When Pb3 Pt2 [P-3m1] is calculated with HSE12s, the theoretical band gap is 0.00 eV.